Simulation summary

RPBE + defect scattering theory predicts that one extra Si atom in cubic Ni3Si (Pm-3m) (occupying a Ni site after displacing its Ni atom) (remark: not checked against measurements; less reliable, as a host atom has left its site) has a residual resistivity in the dilute limit of 121 μΩ cm per at.%. r2SCAN meta-GGA predicts that Bi on Ti's site at the top of the slip by 1/3[-12-10] on (10-10) in Ti (P63/mmc) (remark: this method probably overstates the magnetism) has a distance from Bi to its nearest atom (on the site nearest the fault plane) of 2.849 Å and a distance from Bi to its nearest atom (far from the fault) of 2.93 Å. optB88-vdW//rev-vdW-DF2 gives CH3CHNCH3 surface species on a NiAl(100) slab with aluminum termination (remark: the same calculation in rev-vdW-DF2 missed its lab check) an adsorption energy (negative if bound) of -2.55 eV and a formation energy (against CH4(g), NH3(g) and H2(g)) of 0.86 eV. DD-r²SCAN + one-dimensional multiphonon theory with HSE06 coupling predicts that a substitutional barium impurity at the hafnium site paired with a substitutional tantalum impurity at the hafnium site in monoclinic HfO2 (M_tot = 1 μ_B at q = 0, M_tot = 0 μ_B at q = -1, metastable state at q = -1) (remark: one charge is never the lowest (negative U); the host also self-traps holes; from an extrapolated curve; such values missed their lab check badly, and real capture can be far faster) has a direct multiphonon capture cross-section at 300 K (hole capture at charge -1) of 2.9e-15 cm². r²SCAN+rVV10 predicts that the reaction AsH2C(CH3)3(g) + Cl* → AsHC(CH3)3* + HCl(g) (exchange with a surface group; the molecule's H atom bonds to the surface group's Cl atom, and the rest of the molecule stays on the surface) at a surface In atom on otherwise clean InP(110) (a neighbouring P bears H, 1.47 nm² cell) (remark: not checked against measurements; no saddle was found) has an activation barrier (from the adsorbed state) of 1.75 eV. HSE06 hybrid DFT predicts that H interstitial near the Al2O3–Si(001) interface (0.2 Å into the amorphous Al2O3 from interface 1, the upper (001) face of Si against Al2O3, bonded to 1 O at charge +1, bonded to 1 Si at charge -1) (remark: one site in one model; its rebonding leaves an atom further out short of a bond) has a net spin moment (charge state 0) of 1 μB, a length of the H atom's shortest bond, to Si (charge state 0) of 1.468 Å, an intrinsic atomic orbital (IAO) charge of the H atom (charge state 0) of -0.06 e and a largest Hirshfeld spin of one atom, on Si (charge state 0) of 0.52 μB. r2SCAN meta-GGA gives a Si₂O≡Si• defect at the SiO2/Si0.75Ge0.25(001) interface, Si0.75Ge0.25 pseudomorphic to Si (0.7 Å into the Si0.75Ge0.25 from interface 2, total charge +1, reaction: Si-H → bare Si + H on a nearby anion) (remark: one path at one site in one model; the end is hardly a minimum; the same calculation in HSE06 missed its lab check) an energy of the final state relative to the neutral passivated site alone and a hole at the valence edge of Si0.75Ge0.25 of 2.13 eV. r2SCAN meta-GGA gives an O atom (bonded to 3 Ga; 3.24 Å from the defect) at an O vacancy holding two H (charge +2; as one H on metal and a hydroxyl; the missing O was bonded to 3 Ga; nearest metals Ga at 1.8 Å, Ga at 1.8 Å, Ga at 2.3 Å, Ga at 2.9 Å and Ga at 3.3 Å) in amorphous Ga2O3 (remark: such values missed their lab check; a learned potential made the glass) a quadrupole coupling C_Q of ¹⁷O of 7.30 MHz and a field-gradient asymmetry η of 0.59. HSE06 hybrid DFT predicts that oxygen interstitial near the heterointerface of an amorphous SiO2 film on amorphous InGaZnO4 (interface #1, 4.7 Å into a-InGaZnO4, bonds: In ×1, O ×1, Zn ×1 for charge +2 and Ga ×1, In ×1, Zn ×1 for charge -2) (remark: one site in one model; this method missed its lab check) has an isotropic O-17 hyperfine coupling of the atom with the most spin (charge state -1) of -45.8 MHz. PBEsol on rescaled r²SCAN geometries gives the Mg_Mo + N_i defect complex in cubic Mo (Im-3m) (108 atoms in the defect-free supercell) (remark: not checked against measurements; the interaction reaches far, so further shells and periodic images may matter; only an order of magnitude, with no vibrational entropy) a log10 of the equilibrium pairing constant (the pairs' concentration over the product of the lone atoms', all per host atom, in dilute solution at 100 °C) of 8.4 and a log10 of the equilibrium pairing constant (the pairs' concentration over the product of the lone atoms', all per host atom, in dilute solution at 400 °C) of 4.9. binary-encounter-Bethe (BEB) theory on G0W0 levels//ωB97X-D3(BJ) gives gaseous Ir(EtCp)(CO) (name: carbonyl(ethylcyclopentadienyl)iridium) (remark: not checked against measurements; a ground state's spin is unsure) an electron-impact ionization rate coefficient (Maxwellian electrons, kT = 2 eV) of 1.7e-15 m³/s, an electron-impact ionization rate coefficient (Maxwellian electrons, kT = 3 eV) of 9.4e-15 m³/s, an electron-impact ionization rate coefficient (Maxwellian electrons, kT = 5 eV) of 4.8e-14 m³/s and an electron-impact ionization rate coefficient (Maxwellian electrons, kT = 10 eV) of 2.1e-13 m³/s. r2SCAN meta-GGA predicts that an O atom (of a hydroxyl; neighbours In at 2.19 Å (which has 6 O), In at 2.24 Å (6 O), In at 2.48 Å (6 O); H at 0.979 Å; 0.98 Å from the defect) at interstitial H (charge +1; as a hydroxyl; nearest metals In at 2.5 Å, In at 2.7 Å, In at 2.9 Å, In at 3.0 Å and In at 3.1 Å) in non-crystalline In-Ga oxide of metal composition In:Ga = 3:1 (remark: not checked against measurements; a learned potential made the glass; without the cell's charged background, about 0.2 eV higher per unit of positive charge; with the core hole its sign may differ) has an initial-state O 1s binding-energy shift (relative to its element's mean in the defect-free film) of 1.11 eV and an initial-state O 1s binding-energy shift (relative to the same atom without the defect) of 1.71 eV. LDA on r²SCAN+rVV10 geometries predicts that a free-standing (100) film of 6 cation layers cut from body-centred tetragonal (P42/mnm) AlN (indexed on a 5.3 × 5.3 × 3.1 Å cell, 2×1 cell, with 3 H2O taken up on each face per 33 Å² cell) (remark: not checked against measurements; sensitive to the arrangement of H) has a magnitude of the difference between its faces' vacuum levels of 0.00 eV. PBEsol on HSE06 geometries predicts that Ru on Zr's site in monoclinic ZrO2 (P21/c) (charge -1, spin 1/2, about C1 symmetry, nucleus: Zr with 7 O at 2.05 to 2.27 Å, 3.17 Å from the atom with the most spin) has a net spin on the atom (in its Voronoi cell) of 0.002 electrons. RPBE-D3//r²SCAN+rVV10 predicts that SiH3(NiPr2) adsorbed on bare β-Si3N4(0001) (coverage 0.67 per nm², reacted: split into SiC6H14N (on N and Si), H (on Si) and 2 × H (on N), 1 Si-H and 2 C-H bonds opened) (remark: not checked against measurements; the surface is metastable, as it has a lower form; other products may be lower) has a reactive adsorption energy from the gas (negative if exothermic) of -6.55 eV. r2SCAN meta-GGA gives (110) cleavage of cubic VC (Fm-3m) (cleaved with a step, in-plane cell dimensions 4.14 × 5.86 Å) (remark: not checked against measurements; r2SCAN probably overstates the clean faces' magnetism; the slab has begun to turn into another phase) a relaxed work of separation (both faces together, for the lowest structure found in r2SCAN) of 4.47 J/m². r²SCAN with HSE06 band edges gives a substitutional iron impurity at the aluminum site in cubic InAl3P4 (P-43m) (ordered phase of the alloy) (remark: less sure for a partly filled d or f shell; the host's gap may be too narrow; this method missed its lab check) a transition level above valence band (0/-1) of 1.33 eV and a transition level below conduction band (0/-1) of 1.08 eV. HSE06 on r²SCAN+rVV10 geometries gives NaCl-type AlN with 12.5% Zn and 12.5% Sn substitution on the cation sublattice (zero stress, one Al36Zn6Sn6N48 special quasirandom structure (SQS)) (remark: the same calculation in r2SCAN+rVV10 missed its lab check) an energy relative to the wurtzite phase of 406.5 meV per formula unit. RPBE//r²SCAN+rVV10 predicts that the etch step (*Ge)(*GeH)2Ge(OH) + H2O(g) → (*Ge)(*GeH)Ge(OH)2 + *GeH2 (H2O breaking the Ge-Ge chain bond) on H-Ge(110) surface with each top Ge atom singly terminated (1.36 nm² surface cell) (remark: not checked against measurements) has an adsorption energy before reaction (negative if bound) of -0.11 eV and a reaction energy (from the separated reactants to the product) of 1.52 eV. r²SCAN+rVV10 with HSE06 band edges gives a substitutional strontium impurity at the aluminum site in cubic In3AlAs4 (P-43m) (atomically ordered alloy, each species in equilibrium with its pure elemental phase) (remark: not converged with the cell's size; not checked against measurements) a formation energy with Fermi level in mid gap of 0.66 eV and a most stable charge with Fermi level in mid gap of -1 e. G0W0 from r²SCAN + r²SCAN relaxation energies gives silicon in an interstitial position in cubic Ga3AlP4 (P-43m) (ordered phase of the alloy) (remark: a lower state may be missing; the guest may have taken a host atom's site; an unsure finite-size correction; not converged with the cell's size; not checked against measurements) a transition level above valence band (+4/+2) of 0.50 eV. r2SCAN meta-GGA gives substitutionally Si-doped Zn2SnO4 (P4122) (6.25% of Zn sites, 1.5×10²¹ cm⁻³) (periodic supercell, dopant charge state q = 0, site next to 4 O, undoped r2SCAN cell parameters, site point group 2, SOC not included) (remark: not checked against measurements; another form is close in energy, and other methods may prefer it) a shift on doping of the lowest level into which the valence band edge splits of -0.526 eV, a spectral weight of the lowest level into which the valence band edge splits of 11 %, a shift on doping of the second-lowest level into which the valence band edge splits of 0.019 eV and a spectral weight of the second-lowest level into which the valence band edge splits of 67 %. ωB97M-V//ωB97X-D3(BJ) gives the protolysis reaction RhF6(g) + HN(CH3)2(g) → Rh(N(CH3)2)F5(g) + HF(g) a Eckart tunneling factor at the highest transition state (100 °C, quartet path) of 1, a Eckart tunneling factor at the highest transition state (200 °C, quartet path) of 1, a Eckart tunneling factor at the highest transition state (300 °C, quartet path) of 1 and a Eckart tunneling factor at the highest transition state (400 °C, quartet path) of 1. r2SCAN meta-GGA gives diffusion of the pair of substitutional Si and a vacancy on Cu sites along the (211) twin boundary in θ-CuAl2 (remark: not checked against measurements) a segregation energy from the same defect in bulk CuAl2 (negative if bound) of -0.53 eV. r2SCAN meta-GGA gives ordered Be-for-Cu substitution (1 per 16 Cu sites) in Cu (Fm-3m) (Cu15Be, no net charge, symmetry Im-3m, stretched along [110], other stresses zero) a true tensile stress (at 1% tensile strain) of 1.36 GPa, a true tensile stress (at 2.5% tensile strain) of 2.99 GPa, a true tensile stress (at 5% tensile strain) of 4.53 GPa, a true tensile stress (at 6.2% tensile strain) of 4.72 GPa, a true tensile stress (at 7.5% tensile strain) of 4.67 GPa and a true tensile stress (at 10% tensile strain) of 3.11 GPa. HSE06 hybrid DFT gives interstitial C near the interface of nitrided SiO2 on the polar faces of 4H-SiC (1.2 Å into the amorphous SiO2 from interface 1, the Si face, (0001), of 4H-SiC against nitrided SiO2, bonded to 1 C + 1 H at charge +2, bonded to 1 C + 1 H + 2 Si at charge -2) (remark: one site in one model; a metastable level; the defect moves or rebonds away from this site; this method missed its lab check) a vertical level above valence band of 4H-SiC (charge -2 to -1) of 2.36 eV, a relaxation energy after the vertical transition (charge -2 to -1) of 0.73 eV and a mass-weighted displacement ΔQ between the charge states (-1/-2) of 1.7 amu^½ Å. r2SCAN meta-GGA predicts that a substitutional platinum impurity at the nitrogen site in tetragonal TiTaN2 (I41/amd) (ordered phase of the alloy) has a Bader charge of Pt of -1.37 e, a magnetic moment of Pt of 0 μB, a relaxation volume of 16.3 Å³, a shortest Pt-Ti distance of 2.35 Å, a shortest Pt-Ta distance of 2.45 Å and a shortest Pt-N distance of 2.95 Å. transition-state theory on r²SCAN+rVV10 gives a single Ti adatom on a clean WC(0001) slab terminated by W (remark: this method missed its lab check on barriers; only a scale, as the barrier is under 3 kT) a rate per path of hopping in the easiest direction (400 °C) of 1.2e+11 s⁻¹. r²SCAN+rVV10//rev-vdW-DF2 predicts that the reaction Rh(C2H4)2(acac)* → Rh(C2H4)2* + acac* on Rh(211) precovered with 11.2 H per nm² (1.78 nm² cell, acac: acetylacetonate) (remark: the same calculation in rev-vdW-DF2 missed its lab check on clean surfaces' barriers; the slab's lower magnetic state isn't used) has an activation barrier from the adsorbed reactant of 0.56 eV, an energy of the transition state relative to the gas-phase reactant of -2.13 eV and an energy of the transition state less that on the clean surface, both relative to the gas of 0.72 eV. r²SCAN on HSE06 geometries gives Au on Si's site next to interstitial Fe in diamond cubic Si (Fd-3m) (charge 0, spin 3/2, about Cs symmetry, nucleus: Si with 4 Si at 2.34 to 2.40 Å and 1 Fe at 2.61 Å, 2.61 Å from the atom with the most spin) a net spin on the atom (in its Voronoi cell) of 0.039 electrons. DFT-LDA gives zinc blende AlN with Sr on 25% of the cation sites and Ge on 25% of the cation sites (stress-free, one quasi-random Al24Sr12Ge12N48 cell) (remark: the same calculation in HSE06 missed its lab check) a calculated band gap (counting any defect levels) of 0.94 eV. transition-state theory on HSE06-D3(BJ)//r²SCAN+rVV10 with a ωB97M-V cluster correction gives the etch step (*O)2SiF2 + HF(g) → (*O)SiF3 + *OH (HF breaking the Si-O back bond, with a neighbouring group of the surface as the proton's relay; once the site has reacted with 1 HF) on (101) face of α-cristobalite SiO2 carrying 4.9 NH2 per nm² (1.63 nm² surface cell) (remark: r2SCAN+rVV10 missed its lab check on barriers; the surface is metastable, as it has a lower form) a log10 of the rate of crossing the barrier in s⁻¹ (from the gas at 1 Torr, per free site, 25 °C) of -1.8, a log10 of the rate of crossing the barrier in s⁻¹ (from the gas at 1 Torr, per free site, 250 °C) of -0.3, a log10 of the rate of crossing the barrier in s⁻¹ (from the gas at 1 Torr, per free site, 600 °C) of 0.5, a log10 of the rate constant of crossing the barrier in s⁻¹ (from the adsorbed state, 25 °C) of -0.5, a log10 of the rate constant of crossing the barrier in s⁻¹ (from the adsorbed state, 250 °C) of 4.7 and a log10 of the rate constant of crossing the barrier in s⁻¹ (from the adsorbed state, 600 °C) of 7.4.